Task: estimate the r2SCAN-D4//ωB97X-D3(BJ) result for the gas-phase ion-pair formation e⁻ + ZrCp(NH2)3 → ZrCp(NH2)2⁺ + NH2⁻ + e⁻ (remark: not checked against measurements).
Answer: 0 K thermochemical threshold energy 8.92 eV

Q: What does CCSD(T)//ωB97X-D3(BJ) give for the gas-phase ion-pair formation e⁻ + HfCpCl2 → HfCl2⁺ + Cp⁻ + e⁻ (remark: not checked against measurements)?
A: The 0 K thermochemical threshold energy is 10.43 eV.

Q: What does CCSD(T)//ωB97X-D3(BJ) give for the gas-phase electron-impact dissociative ionization e + ReO3(NH2) → ReO2(NH2)⁺ + O + 2e (remark: not checked against measurements; some of this molecule's thresholds have a large triples correction)?
A: The 0 K thermochemical threshold energy is 14.73 eV.

Q: What does PBE0-D3(BJ)//ωB97X-D3(BJ) give for the gas-phase dissociative ionization e⁻ + ZnCpMe → ZnCp + CH3⁺ + 2 e⁻ (remark: not checked against measurements)?
A: The 0 K thermochemical threshold energy is 12.96 eV.

Task: estimate the r2SCAN-D4//ωB97X-D3(BJ) result for the gas-phase dissociative electron attachment e⁻ + EtCOMe → CH3CHC(O)CH3⁻ + H (parent molecule: 2-butanone) (remark: not checked against measurements).
Answer: 0 K thermochemical threshold energy 2.23 eV

Task: estimate the r2SCAN-D4//ωB97X-D3(BJ) result for the gas-phase dissociative electron attachment e⁻ + MoCp2(OH) → MoCp(OH)⁻ + Cp (remark: not checked against measurements).
Answer: 0 K thermochemical threshold energy 2.83 eV

Q: What does r2SCAN-D4//ωB97X-D3(BJ) give for the gas-phase dissociative ionization e⁻ + S(OH)(OEt) → S(OEt)⁺ + OH + 2 e⁻ (remark: not checked against measurements)?
A: The 0 K thermochemical threshold energy is 11.50 eV.

Task: estimate the ωB97M-V//ωB97X-D3(BJ) result for the gas-phase dissociative electron attachment e⁻ + SnMe3(OPh) → SnMe2(OPh) + CH3⁻ (remark: not checked against measurements).
Answer: 0 K thermochemical threshold energy 2.90 eV

Task: estimate the B2GP-PLYP-D3(BJ)//ωB97X-D3(BJ) result for the gas-phase dissociative ionization e⁻ + Hf(NH2)2(NMe2) → Hf(NH2)2 + NMe2⁺ + 2 e⁻ (remark: not checked against measurements; the spin-orbit correction may lower a closed shell slightly too much; a ground state's spin is unsure; the ion is taken intact, though it has a lower isomer).
Answer: 0 K thermochemical threshold energy 12.67 eV

Q: What does CCSD(T)//ωB97X-D3(BJ) give for the gas-phase dissociative electron attachment e⁻ + SiO(OH) → SiO + OH⁻ (remark: not checked against measurements)?
A: The 0 K thermochemical threshold energy is 0.78 eV.

Task: estimate the B2GP-PLYP-D3(BJ)//ωB97X-D3(BJ) result for the gas-phase dissociative electron attachment e⁻ + ZrMe3 → ZrMe2⁻ + CH3 (remark: not checked against measurements; spin-contaminated).
Answer: 0 K thermochemical threshold energy 2.54 eV

Task: estimate the r2SCAN-D4//ωB97X-D3(BJ) result for the gas-phase dissociative electron attachment e⁻ + AsF2Cl → AsFCl + F⁻ (remark: not checked against measurements).
Answer: 0 K thermochemical threshold energy 1.44 eV

Q: What does ωB97M-V//ωB97X-D3(BJ) give for the reaction PbOCl(g) + e⁻ → PbCl⁺(g) + O⁻(g) + e⁻ (remark: not checked against measurements)?
A: The 0 K thermochemical threshold energy is 8.59 eV.

Task: estimate the PBE0-D3(BJ)//ωB97X-D3(BJ) result for the gas-phase dissociative electron attachment e⁻ + InMe2(nBu) → InMe2 + nBu⁻ (remark: not checked against measurements).
Answer: 0 K thermochemical threshold energy 2.58 eV

Task: estimate the PBE0-D3(BJ)//ωB97X-D3(BJ) result for the gas-phase dissociative electron attachment e⁻ + SiMe2Cl → SiMeCl⁻ + CH3 (remark: not checked against measurements).
Answer: 0 K thermochemical threshold energy 1.60 eV

Task: estimate the CCSD(T)//ωB97X-D3(BJ) result for dissociative electron attachment to gas-phase NH2OH producing NH2⁻ and OH (parent molecule: hydroxylamine) (remark: not checked against measurements).
Answer: 0 K thermochemical threshold energy 1.90 eV

Q: What does B2GP-PLYP-D3(BJ)//ωB97X-D3(BJ) give for the gas-phase dissociative ionization e⁻ + TaCl3Br → TaCl3 + Br⁺ + 2 e⁻ (remark: not checked against measurements; includes a large, rough spin-orbit shift; a ground state's spin is unsure)?
A: The 0 K thermochemical threshold energy is 15.45 eV.

Q: What does B2GP-PLYP-D3(BJ)//ωB97X-D3(BJ) give for the gas-phase dissociative electron attachment e⁻ + SiMe3(OEt) → SiMe2(OEt)⁻ + CH3 (remark: not checked against measurements)?
A: The 0 K thermochemical threshold energy is 3.02 eV.

Q: What does r2SCAN-D4//ωB97X-D3(BJ) give for the gas-phase DEA channel Ga(PH3) + e⁻ → Ga⁻ + PH3 (remark: not checked against measurements; an atom's spin-orbit lowering may be too small)?
A: The 0 K thermochemical threshold energy is -0.04 eV.

Q: What does B2GP-PLYP-D3(BJ)//ωB97X-D3(BJ) give for the gas-phase dissociative ionization e⁻ + AlMe(NH3) → AlMe + NH3⁺ + 2 e⁻ (remark: not checked against measurements)?
A: The 0 K thermochemical threshold energy is 10.45 eV.

Q: What does r2SCAN-D4//ωB97X-D3(BJ) give for the electron-induced heterolytic dissociation CoCl(CO)3 → CoCl(CO)2⁻ + CO⁺ in the gas phase (remark: not checked against measurements; a ground state's spin is unsure)?
A: The 0 K thermochemical threshold energy is 12.84 eV.

Q: What does PBE0-D3(BJ)//ωB97X-D3(BJ) give for the gas-phase electron-impact dissociative ionization InF(OH) + e⁻ → OH⁺ + InF + 2e⁻ (remark: not checked against measurements)?
A: The 0 K thermochemical threshold energy is 14.44 eV.

Q: What does r2SCAN-D4//ωB97X-D3(BJ) give for the gas-phase dissociative ionization e⁻ + BCl2(OSiMe3) → BCl(OSiMe3)⁺ + Cl + 2 e⁻ (remark: not checked against measurements)?
A: The 0 K thermochemical threshold energy is 11.07 eV.

Q: What does B2GP-PLYP-D3(BJ)//ωB97X-D3(BJ) give for the gas-phase dissociative ionization e⁻ + Co(EtCp)H → CoH⁺ + EtCp + 2 e⁻ (remark: not checked against measurements)?
A: The 0 K thermochemical threshold energy is 11.19 eV.